First-principles data

compound & space group & case & functional & remark & result \\
\hline
tetragonal GaLa2Si2 & P4/mbm & - & r2SCAN+SOC & doubtful: the k-mesh, or the interpolation on it, may be too coarse & density of states within about 0.2 eV of the Fermi level 0.494 states/eV per atom \\
tetragonal Sn2InPdBa & I4mm & - & SG4 & - & density of states within about 0.2 eV of the Fermi level 0.367 states/eV per atom \\
tetragonal Cu3Pd & I4/mmm & - & HSE06 & - & density of states within about 0.2 eV of the Fermi level 0.237 states/eV per atom; mean Fermi velocity 10.94 10⁵ m/s \\
trigonal SnCo2Ge2 & P-3m1 & - & HSE12s+SOC & - & density of states within about 0.2 eV of the Fermi level 0.352 states/eV per atom \\
rhombohedral Cu3Ni2 & R-3m & - & r²SCAN & - & density of states within about 0.2 eV of the Fermi level 0.597 states/eV per atom; spin polarisation near the Fermi level -33.41 %; largest spin moment on one atom 0.343 μB \\
Mg2AuCu & P4/mmm & on the lattice of Mg2AuAg & r²SCAN & - & density of states within about 0.2 eV of the Fermi level 0.289 states/eV per atom; mean Fermi velocity 11.57 10⁵ m/s; Drude plasma energy (mean over directions) 8.137 eV; Drude plasma energy (in the basal plane) 8.173 eV; Drude plasma energy (along c) 8.066 eV; resistivity times mean free path, ρλ (mean over directions) 9.474 10⁻¹⁶ Ω m² \\
orthorhombic Pd2Mo & Cmcm & - & WC & - & density of states within about 0.2 eV of the Fermi level 0.567 states/eV per atom \\
tetragonal SnPbIn2Rb2 & P4mm & +1.8% shear strain between [001] and [110] & HISS & doubtful & density of states within about 0.2 eV of the Fermi level 0.160 states/eV per atom \\
tetragonal MoWN & P4/nmm & - & HSE06 & - & density of states within about 0.2 eV of the Fermi level 0.302 states/eV per atom \\
monoclinic WSeTe & C2/m & -2% biaxial strain in the (100) plane & vdW-DF-cx & - & density of states within about 0.2 eV of the Fermi level 0.282 states/eV per atom; energy relative to the unstrained cell 11.83 meV/atom; mean in-plane stress, positive in tension -4.067 GPa \\
rhombohedral PbInSb2 & R-3m & - & HSE06 & - & density of states within about 0.2 eV of the Fermi level 0.493 states/eV per atom; mean Fermi velocity 9.312 10⁵ m/s; shear modulus (Hill average) 21.35 GPa; Young's modulus (Hill average) 56.46 GPa; elastic constant C11 82.83 GPa; elastic constant C12 32.07 GPa \\
orthorhombic Pt2Mo & Immm & - & r2SCAN+SOC & - & density of states within about 0.2 eV of the Fermi level 0.606 states/eV per atom; mean Fermi velocity 5.080 10⁵ m/s \\
rhombohedral NbTiC & R-3m & - & rev-vdW-DF2 & - & density of states within about 0.2 eV of the Fermi level 0.692 states/eV per atom \\
W2IrCu & I4/mmm & - & HSE06 & - & density of states within about 0.2 eV of the Fermi level 0.788 states/eV per atom; mean Fermi velocity 4.101 10⁵ m/s \\
rhombohedral ordered CaGa0.5Al0.5 & R3m & on the lattice of Ba2GaAl & HISS & - & density of states within about 0.2 eV of the Fermi level 0.274 states/eV per atom; mean Fermi velocity 4.216 10⁵ m/s \\
tetragonal RuSrSi3 & I4mm & on the lattice of SrRuGe3 & HSE06 & - & density of states within about 0.2 eV of the Fermi level 0.468 states/eV per atom \\
hexagonal InVTiC & P63mc & - & TM & - & density of states within about 0.2 eV of the Fermi level 0.587 states/eV per atom \\
Ti2N & P-3m1 & - & WC & - & density of states within about 0.2 eV of the Fermi level 1.076 states/eV per atom; mean Fermi velocity 2.119 10⁵ m/s \\
rhombohedral NbZrPb2O6 & R3m & - & r2SCAN-L & - & density of states within about 0.2 eV of the Fermi level 0.415 states/eV per atom \\
tetragonal Ga2NbMg & P4/mmm & on the lattice of MgZrGa2 & SOGGA & - & density of states within about 0.2 eV of the Fermi level 0.579 states/eV per atom; mean Fermi velocity 5.128 10⁵ m/s \\
Ca2MgZn3 & R-3m & - & r2SCAN+D3(BJ)-ATM & - & density of states within about 0.2 eV of the Fermi level 0.543 states/eV per atom \\
SrIr2In2 & I4/mmm & - & HSE06 & - & density of states within about 0.2 eV of the Fermi level 0.354 states/eV per atom; shear modulus (Hill average) 37.45 GPa; Young's modulus (Hill average) 100.7 GPa; elastic constant C11 160.5 GPa; elastic constant C12 55.74 GPa; elastic constant C13 92.07 GPa \\
tetragonal AlAg2Cu & I4/mmm & - & PBEsol & - & density of states within about 0.2 eV of the Fermi level 0.286 states/eV per atom; shear modulus (Hill average) 35.84 GPa; Young's modulus (Hill average) 98.38 GPa; elastic constant C11 154.1 GPa; elastic constant C12 117.9 GPa; elastic constant C13 119.8 GPa \\
orthorhombic AuAg3La2Si4 & C222 & - & BEEF-vdW & - & density of states within about 0.2 eV of the Fermi level 0.270 states/eV per atom \\